Simulation summary

Calculations on a neutral Ag vacancy (site 1 of 2) in MgAg6Bi (P-6m2) (24-atom cell) with DFT (r2SCAN) yield an average nearest-neighbor outward relaxation at the defect site of -0.022 Å and a maximum change in position of a host atom of 0.312 Å.
Calculations on AlCo₃Sc₂ (R3̄m, no. 166) with hybrid DFT (HSE06) yield a density of states within about 0.4 eV of the Fermi energy of 0.654 states/eV per atom.